Within r2SCAN+rVV10, tetrakis(dimethylamido)zirconium adsorbed on a full inhibitor layer of bis(dimethylamino)dimethylsilane (bound by SiMe2(NMe2)2 + H* → SiC4H12N* + C2H7N; 2.1 per nm²) on a-SiO₂ with an OH site density of 4.1 sites/nm² (surface cell area 1.45 nm²) (remark: not checked against measurements; one patch of a glass that a learned potential made; the slab has a lower form) is found to have a molecular adsorption energy (negative if bound) of -0.73 eV.

Within optB88-vdW//r2SCAN+rVV10, WCl5 adsorbed on bare Ru(0001) (1.01 nm² cell) (remark: not checked against measurements) is found to have a molecular adsorption energy (negative if bound) of -4.58 eV.

Within rev-vdW-DF2//r2SCAN+rVV10, MoCl5 adsorbed on a full inhibitor layer of p-toluidine (bound by toluidine → C7H8N* + ½ H2; 2.0 per nm²) on clean tungsten (110) surface (surface cell area 1.48 nm²) (remark: not checked against measurements; the adsorbed precursor is ionized, so this holds only at about one per cell) is found to have a molecular adsorption energy (negative if bound) of -2.52 eV.

Within HSE06-D3(BJ)//r2SCAN+rVV10, H2 adsorbed on amorphous Si3N4 with 4.3 NH2 and 4.3 NH per nm², carrying the product of Ru(tmm)(CO)3 → Ru(tmm)(CO)2* + CO (surface cell area 1.16 nm²) (remark: not checked against measurements; one patch of a glass that a learned potential made; the slab has a lower form) is found to have a molecular adsorption energy (negative if bound) of -0.11 eV.